Formula  Symmetry  Case  Theory  Remark  Computed VBM–CBM gap [eV]
CuHg₂InTe₄  #8  -  HSE06  -  0.5
Mg₃HgO₄  #47  -  HSE06  -  1.4
Ga5PSb4  Imm2  on the lattice of In5PSb4  HSE06  -  0.0
ErMnIr₄  #216  -  PBEsol+DMFT  not the ground state; 4f levels left out  0.0